At the r²SCAN level, a (010) slab of orthorhombic Hf₃AlN [Cmcm] (half a layer of Al termination above 2 Hf) shows a change in distance of the outermost Al atoms from the slab midplane on relaxation of -0.08 Å. At the r²SCAN level, a (0001) slab of hcp Cd (Cd termination above Cd) shows a change in distance of the outermost Cd atoms from the slab midplane on relaxation of -0.12 Å. At the r2SCAN+rVV10 level, the (010) surface of SrCa4Se5 [C2/m] (ending in SrCa4Se5 over SrCa4Se5) shows a change in distance of the outermost Ca atoms from the slab midplane on relaxation of -0.25 Å, a change in distance of the outermost Se atoms from the slab midplane on relaxation of 0.01 Å and a change in distance of the outermost Sr atoms from the slab midplane on relaxation of 0.00 Å. At the r2SCAN+U level, a (201) slab of orthorhombic Ca₄Mn₂O₇ [Cmce] (CaO termination above 2 O, Ca, Mn and O) shows a change in distance of the outermost Ca atoms from the slab midplane on relaxation of -0.15 Å and a change in distance of the outermost O atoms from the slab midplane on relaxation of -0.22 Å. At the r²SCAN level, the (001) surface of CaCuP2O7 [P21/c] (ending in half a plane of O over P, O, O, half a plane of O and Cu) shows a change in distance of the outermost O atoms from the slab midplane on relaxation of 0.04 Å. At the r2SCAN+rVV10 level, the (100) surface of Ba3ScBi3 [P21/c] (ending in BaBi over Ba) shows a change in distance of the outermost Bi atoms from the slab midplane on relaxation of -0.11 Å and a change in distance of the outermost Ba atoms from the slab midplane on relaxation of -0.20 Å. According to r2SCAN+rVV10, the (010) surface of Bi4GeS7 [Cm] (ending in Bi4GeS7 over Bi4GeS7) has a change in distance of the outermost Bi atoms from the slab midplane on relaxation of -0.12 Å and a change in distance of the outermost Ge atoms from the slab midplane on relaxation of -0.20 Å. At the r2SCAN+rVV10 level, the (001) surface of MgHgZn2Se4 [I-42m] (ending in half a plane of Zn over 2 Se) shows a change in distance of the outermost Zn atoms from the slab midplane on relaxation of -1.22 Å. According to r²SCAN, a (100) slab of monoclinic Ni₂Co₃O₈ [C2/m] (Ni termination above 2 O) has a change in distance of the outermost Ni atoms from the slab midplane on relaxation of -0.40 Å. At the r²SCAN level, the (001) surface of CaLu2O4 [Pnma] (ending in O over O and Ca) shows a change in distance of the outermost O atoms from the slab midplane on relaxation of -0.16 Å. According to r²SCAN, a (101̄1) slab of rhombohedral Sr₂CaAg₂Al₇ [R3̄m] (half a layer of Ca termination above Al) has a change in distance of the outermost Ca atoms from the slab midplane on relaxation of -0.43 Å. At the r²SCAN level, a (213̄1) slab of hexagonal Hg [P6/mmm] (Hg termination above Hg and Hg) shows a change in distance of the outermost Hg atoms from the slab midplane on relaxation of -0.49 Å. According to r²SCAN, a (0001) slab of hexagonal Y₅Ge₃C [P6₃/mcm] (half a layer of Y₂C termination above Y₃Ge₃) has a change in distance of the outermost Y atoms from the slab midplane on relaxation of -0.04 Å and a change in distance of the outermost C atoms from the slab midplane on relaxation of -1.81 Å. At the r²SCAN level, a (001) slab of tetragonal Ba₃Hf₂O₇ [I4/mmm] (O termination above Ba) shows a change in distance of the outermost O atoms from the slab midplane on relaxation of -0.02 Å. At the r²SCAN level, the (11-24) surface of Na2GeTeO6 [P-31c] (ending in NaO over GeTeO4) shows a change in distance of the outermost Na atoms from the slab midplane on relaxation of 0.27 Å and a change in distance of the outermost O atoms from the slab midplane on relaxation of 0.27 Å. According to r²SCAN, a (100) slab of tetragonal YNb₂Al₄ [I4/mmm] (2 Al termination above YNb₂) has a change in distance of the outermost Al atoms from the slab midplane on relaxation of -0.05 Å.